Within optB88-vdW//rev-vdW-DF2, the surface reaction Co(PF3)2_ads → Co(PF3)_ads + PF3_ads at the Co/Si-terminated (110) surface of CoSi2 (remark: the same calculation in rev-vdW-DF2 missed its lab check) is found to have an activation barrier from the adsorbed reactant of 0.45 eV.
An In atom (bonded to 5 O; to 6 O without the defect; 2.38 Å from the defect) at an O vacancy (charge 0; the missing O was bonded to 2 In, 1 Ga and 1 Zn; nearest metals Zn at 1.7 Å, Ga at 1.7 Å, In at 2.4 Å, In at 2.4 Å and Ga at 3.3 Å) in amorphous In-Ga-Zn oxide (In:Ga:Zn = 4:1:1) was studied in DFT (r2SCAN) (remark: not checked against measurements; a learned potential made the glass; with the core hole its sign may differ), where its initial-state In 1s binding-energy shift (relative to its element's mean in the defect-free film) equals 0.44 eV and its initial-state In 1s binding-energy shift (relative to the same atom without the defect) equals 0.38 eV.